Simulation summary

r2SCAN+rVV10 gives the monoclinic BiVO4(010)/Zr3GeO8(001) interface a separation work of 2.06 J/m2, a shortest film–substrate distance of 2.22 angstrom and an interface dipole barrier of 0.0996 eV.

r2SCAN+rVV10 with HSE06 band edges predicts that GeSe(100) grown on SnS(100) has a valence band offset ΔE_v (positive if lower in the substrate) of -0.184 eV and a conduction band offset ΔE_c (positive if lower in the substrate) of -0.0806 eV.

r2SCAN+rVV10 predicts that the MgSiN2(010)/rhombohedral Al2O3(01-12) interface has a separation work of 3.48 J/m2, a shortest film–substrate distance of 1.73 angstrom and an interface dipole barrier of -0.397 eV.

r2SCAN+rVV10 with HSE06 band edges predicts that trigonal La2O3(0001) contacted by Sc5Si3(0001) (remark: this method failed a lab check: a barrier's change between two metals on one substrate) has an electron injection barrier of 1.71 eV and a hole injection barrier of 3.56 eV.

r2SCAN+rVV10 gives the Zr3Te(110)/BP(110) interface a shortest film–substrate distance of 2.21 angstrom and an interface dipole barrier of -1.45 eV.

r2SCAN+rVV10 gives the cubic CdS(110)/GaSb(110) interface a separation work of 1.19 J/m2, a shortest film–substrate distance of 2.36 angstrom and an interface dipole barrier of 0.197 eV.

r2SCAN+rVV10 with HSE06 band edges gives CaHI(001) contacted by Ru5Si3(010) (remark: this method failed a lab check: a barrier's change between two metals on one substrate) an electron injection barrier of 1.06 eV and a hole injection barrier of 2.86 eV.

r²SCAN gives the interface between amorphous Al0.5Si0.5N1.17 and 4H-SiC (remark: a learned potential made the glass) a volumetric mass density of the gate dielectric of 2.80 g/cm3 and an optical dielectric constant of the insulator of 3.96.

HSE06 + spin-orbit coupling predicts that the interface of Zn0.5625Hg0.4375Te with Zn0.125Cd0.875Se0.375Te0.625 grown on CdTe(001) has a conduction band offset ΔE_c (positive if lower in the first layer) of 0.0558 eV, a valence band offset ΔE_v (positive if lower in the second layer) of 0.401 eV, a calculated band gap of the first layer of 0.604 eV and a calculated band gap of the second layer of 1.06 eV.

r2SCAN+rVV10 with HSE06 band edges gives BaS(100) contacted by Al(100) (remark: this method failed a lab check: a barrier's change between two metals on one substrate) an electron injection barrier of 0.483 eV and a hole injection barrier of 2.58 eV.

r2SCAN+rVV10 gives the MoSi2(110)/AlSb(111)B interface, lattice match 3 a shortest film–substrate distance of 2.36 angstrom and an interface dipole barrier of 0.109 eV.

r2SCAN+rVV10 with HSE06 band edges predicts that Mg(0001) on MgF2(110) (rutile structure) has an electron injection barrier of 2.03 eV.